{"formula": "monoclinic Al1 In1 Mg1 O4", "sg": "P2/m", "xc": "r²SCAN+rVV10", "magnetization M [μ_B/atom]": 0.00}
{"formula": "rock salt potassium fluoride", "xc": "r²SCAN+rVV10", "magnetization M [μ_B/atom]": 0.00}